Computed values

Mo(110), with half a layer of O in threefold hollows (2×1), C atom (bonded to 3 H and N; one of 3 alike) of intact adsorbed NMe3, coverage 0.89 per nm²
functional: PBEsol ΔSCF on r2SCAN+rVV10 geometries
remark: not checked against measurements
core-level C 1s binding-energy shift (relative to C bonded to 3 H and N in gaseous NMe3, after adding the adsorbate-free surface's work function): -0.70 eV

pristine tungsten (110) substrate, C atom (bonded to 3 H and C; C-C 1.51 Å) of intact adsorbed acetone, coverage 0.88 per nm²
functional: RPBE ΔSCF on r2SCAN+rVV10 geometries
remark: not checked against measurements
core-level C 1s binding-energy shift (relative to C bonded to 3 H and C in gaseous acetone, after adding the adsorbate-free surface's work function): -1.86 eV

cubic diamond (C), oxygen-arsenic pair (O_{C}–As_{C}), charge +1, atom: C with 1 O at 1.42 Å and 3 C at 1.49 to 1.59 Å, 1.4 Å from the defect
functional: r2SCAN ΔSCF
remark: such values missed their lab check
ΔE_B(C 1s) relative to the perfect crystal: 2.75 eV
initial-state C 1s binding-energy shift with respect to the pristine crystal: 2.71 eV
final-state contribution to the C 1s core-level shift relative to the perfect crystal: 0.04 eV

pristine rhodium (111) substrate, C atom (bonded to H and 2 C, and to 2 Rh of the surface) of intact adsorbed Ru(EtCp)2, coverage 1.01 per nm²
functional: r2SCAN ΔSCF on r2SCAN+rVV10 geometries
remark: not checked against measurements; partly dissociated, with a bond stretched by over 18%
shift in carbon 1s binding energy from that of carbon bonded to H, 2 C and Ru in gaseous bis(ethylcyclopentadienyl)ruthenium, 1.43, 1.43 and 2.18 Å from its non-hydrogen neighbors, once the adsorbate-free surface's work function is added: -0.31 eV
initial-state part of the C 1s shift (relative to C bonded to H, 2 C and Ru in gaseous Ru(EtCp)2, 1.43, 1.43 and 2.18 Å from its heavy neighbours, after adding the adsorbate-free surface's work function): 2.29 eV
final-state (screening) part of the C 1s shift (relative to C bonded to H, 2 C and Ru in gaseous Ru(EtCp)2, 1.43, 1.43 and 2.18 Å from its heavy neighbours, after adding the adsorbate-free surface's work function): -2.60 eV

clean Si-Co-Si trilayer-terminated CoSi2(111), C atom (bonded to 2 O, and to Co of the surface) of intact adsorbed CO2, coverage 0.91 per nm²
functional: RPBE ΔSCF on r2SCAN+rVV10 geometries
remark: not checked against measurements
C 1s binding energy shift relative to C bonded to 2 O in gas-phase CO2, with the work function of the adsorbate-free surface added: -5.61 eV

pristine ruthenium (0001) substrate, C atom (bonded to H, 2 C and Ru; one of 5 alike) of intact adsorbed (benzene)(1,3-cyclohexadiene)ruthenium, coverage 0.99 per nm²
functional: PBEsol ΔSCF on r2SCAN+rVV10 geometries
remark: not checked against measurements; partly dissociated, with a bond stretched by over 18%; at best metastable, as a reacted form is lower
core-level C 1s binding-energy shift (relative to C bonded to H, 2 C and Ru in gaseous Ru(C6H6)(chd), 1.43, 1.52 and 2.16 Å from its heavy neighbours, after adding the adsorbate-free surface's work function): 0.10 eV

clean monoclinic HfO2(-111) surface, C atom (bonded to H, 2 C and Ru, and to Hf of the surface) of intact adsorbed Ru(EtCp)2, coverage 0.76 per nm²
functional: HSE06 ΔSCF on r2SCAN+rVV10 geometries
remark: not checked against measurements
core-level C 1s binding-energy shift (relative to C bonded to H, 2 C and Ru in gaseous Ru(EtCp)2, 1.43, 1.43 and 2.18 Å from its heavy neighbours): -0.03 eV

a-SiO2 with OH coverage of 4.1 nm⁻², C atom (in a molecule with no bond to the surface; bonded to 3 H and Ga; C-Ga 1.98 Å; one of 2 alike) of intact adsorbed GaMe3, coverage 0.69 per nm²
functional: HSE06 ΔSCF on r2SCAN+rVV10 geometries
remark: not checked against measurements; one small patch, and a learned potential made the glass; the surface is metastable, as it has a lower form
C 1s core-level shift (CLS) referenced to C with 3 H and one Ga as bonded neighbors in the free TMGa molecule: -0.46 eV

bare Cu(111), C atom (bonded to 3 H and Sb; one of 3 alike) of intact adsorbed SbMe3, coverage 1.14 per nm²
functional: RPBE ΔSCF on r2SCAN+rVV10 geometries
remark: not checked against measurements
core-level C 1s binding-energy shift (relative to C bonded to 3 H and Sb in gaseous SbMe3, after adding the adsorbate-free surface's work function): -0.84 eV

bare (0001) surface of α-Al2O3, C atom (bonded to H and 2 C) of intact adsorbed hexafluoroacetylacetone (enol), coverage 0.73 per nm²
functional: r2SCAN ΔSCF on r2SCAN+rVV10 geometries
remark: not checked against measurements; at best metastable, as a reacted form is lower; a bond of the surface opens
C 1s BE shift from C bonded to H and 2 C in Hhfac vapor: -1.68 eV
initial-state part of the C 1s shift (relative to C bonded to H and 2 C in gaseous Hhfac): -0.58 eV
final-state (screening) part of the C 1s shift (relative to C bonded to H and 2 C in gaseous Hhfac): -1.10 eV

clean TiN(100), C atom (bonded to 3 H and C; one of 2 alike) of intact adsorbed acetone, coverage 0.86 per nm²
functional: PBEsol ΔSCF on r2SCAN+rVV10 geometries
remark: not checked against measurements; the hole is probably overscreened in this small cell
core-level C 1s binding-energy shift (relative to C bonded to 3 H and C in gaseous acetone, after adding the adsorbate-free surface's work function): -3.41 eV

OH/H-terminated Si(100)-(2×1) (one of each per dimer, all OH on the same side of the dimer row), C atom (bonded to 3 H and N; one of 10 alike) of intact adsorbed Ta(NMe2)5, coverage 0.85 per nm²
functional: PBEsol ΔSCF on r2SCAN+rVV10 geometries
remark: not checked against measurements
core-level C 1s binding-energy shift (relative to C bonded to 3 H and N in gaseous Ta(NMe2)5): -0.89 eV